Calculations on monoclinic NbO₁₀VW₂ [C2] with WC (remark: doubtful: it includes the strain energy of another functional's geometry) yield an E_mix (ref. NbWO₅ and VWO₅, both C2/c) of 32.00 meV atom⁻¹.